First-principles data

We ran DFT-r2SCAN on a neutral As vacancy (site 3 of 3) in Ga5As3Sb2 [Cm] (30-atom cell) (remark: doubtful: the moment doesn't fit the electron count, so bands are partly filled on this k-mesh) and found that its net spin moment of the cell is 0.549 μB and its largest spin moment on one atom is 0.043 μB.

We ran DFT-PBE on Mn(Cd) in wurtzite cadmium monosulfide [#186] (1 out of 18) and found that its net spin moment of the cell is 5 μB and its largest spin moment on one atom is 4.092 μB.

When Ca substituting for Lu in LaLuO3 [P3m1] (1 in 6) is calculated with DFT-PBE (remark: doubtful), the net spin moment of the cell is 0.033 μB and the largest spin moment on one atom is 0.003 μB.

We ran DFT-PBE on Zr(Fe) in a sheet of FeCl3 (iron trichloride) (1 out of 8) (remark: doubtful: the moment doesn't fit the electron count, so bands are partly filled on this k-mesh) and found that its net spin moment of the cell is 5.043 μB and its largest spin moment on one atom is 3.778 μB.